{"compound": "HfO2(-111) (monoclinic, hydroxylated, terminal OH 2.3/nm², bridging OH 2.3/nm²)", "system": "band of the skeletal bend at Mo bonded to four F and three O (mixed with the Mo-F stretch of F bonded to Hf and Mo; skeletal bend at Hf bonded to two F and six O; one mode per cell) at the reacting site after the step O-MoF5* + H2O → O-MoF4(OH)* + HF (earlier: MoF6 binds at O-H and loses F as HF), simulation cell of 1.3 nm²", "method": "rev-vdW-DF2", "remark": "such values missed their lab check in r2SCAN+rVV10; other bonds also changed, which the equation doesn't show; the product may have lower forms; less sure, as it couples to atoms that were held", "harmonic wavenumber [cm-1]": 344}
{"compound": "(0001) face of beta-Si3N4 carrying 6.0 OH sites and 6.0 NH sites per nm²", "system": "band of the symmetric C-H stretch of CH3 bonded to N (6 modes per cell) at the reacting site after the step O-H* + Hf(NMe2)4 → O-Hf(NMe2)3* + HNMe2, simulation cell of 1.5 nm²", "method": "rev-vdW-DF2", "remark": "such values missed their lab check in r2SCAN+rVV10; the product may have lower forms", "harmonic wavenumber (intensity-weighted mean) [cm-1]": 2870}
{"compound": "OH-terminated α-cristobalite SiO2(101) with 4.9 single Si-OH groups per nm²", "system": "band of the Mo-C stretch of CH2 bonded to C and Mo (one mode per cell) at the reacting site after the step O-MoCl4* + AlEt3 → O-MoEtCl3* + AlEt2Cl (earlier: MoCl5 binds at O-H and loses Cl as HCl), simulation cell of 1.6 nm²", "method": "r2SCAN+rVV10", "remark": "such values missed their lab check in r2SCAN+rVV10; the product may have lower forms", "harmonic wavenumber [cm-1]": 532, "harmonic wavenumber with D in place of H [cm-1]": 482}
{"compound": "otherwise hydrogen-terminated Si(110) surface", "system": "band of the bend of SiH bonded to three Si (8 modes per cell) beside the reacting site before the step SnCl4(g) → SnCl3* + Cl* (at two bonded surface atoms (bare Si and bare Si)), simulation cell of 1.3 nm²", "method": "PBEsol", "harmonic wavenumber (intensity-weighted mean) [cm-1]": 589}
{"compound": "wurtzite GaN", "space_group": "P63mc", "system": "Be on Ga's site next to interstitial Be, charge +1, Cs symmetry, local vibrational mode: the 6th highest of 10, in a phonon gap", "method": "r2SCAN", "remark": "its lab check passed, but had no case like this", "harmonic wavenumber [cm-1]": 499, "harmonic wavenumber (¹⁵N in place of ¹⁴N at an N 1.79 Å from the defect's Be) [cm-1]": 490}
{"compound": "a-InGaZnO4 with 6.9 surface OH sites per nm²", "system": "loss peak (mostly the O-H stretch of hydrogen-bonded OH bonded to two Zn) in the infrared difference spectrum (after less before, reacting groups only, field normal to the surface, 20 cm-1 line width) of the step O-H* + O-SiH2(NEt2)* → (O)2SiH2* + HNEt2 (earlier: SiH2(NEt2)2 binds at O-H and loses NEt2 as HNEt2), simulation cell of 1.2 nm²", "method": "r2SCAN+rVV10", "remark": "such values missed their lab check in r2SCAN+rVV10; one small patch, and a learned potential made the glass; the product may have lower forms", "harmonic wavenumber [cm-1]": 3651}
{"compound": "W(110), with half a layer of O in threefold hollows (2×1)", "system": "band of the Si-O stretch of O bonded to Si and three W (mixed with the symmetric W-O stretch of O bonded to Si and three W; one mode per cell) at the reacting site after the step SiMe3(NMe2) → SiMe3* + NMe2*, 1.1 nm² cell", "method": "rev-vdW-DF2", "remark": "such values missed their lab check in r2SCAN+rVV10; the product may have lower forms", "harmonic wavenumber [cm-1]": 701}